First-principles data

[hybrid DFT (HSE06)] AlN, Zn_Al defect, charge 0, spin 1/2, about C3v symmetry, nucleus: Al with 4 N at 1.87 to 1.90 Å, 1.9 Å from the atom with the most spin, mean of 3 alike (remark: the isotropic part lacks core polarization): smallest-magnitude principal value of the ²⁷Al hyperfine tensor = -21.8 MHz, intermediate-magnitude principal value of the ²⁷Al hyperfine tensor = -24.5 MHz, aluminum-27 A-tensor principal value with the largest magnitude = -25.1 MHz
[hybrid DFT (HSE06)] sapphire (Al₂O₃), Agᵢ defect, charge +2, spin 1/2, about Ci symmetry, nucleus: Al with 6 O at 1.80 to 2.10 Å, 2.87 Å from the atom with the most spin, mean of 2 alike (remark: the isotropic part lacks core polarization): smallest-magnitude principal value of the ²⁷Al hyperfine tensor = -3.02 MHz, intermediate-magnitude principal value of the ²⁷Al hyperfine tensor = -4.10 MHz, aluminum-27 A-tensor principal value with the largest magnitude = -4.65 MHz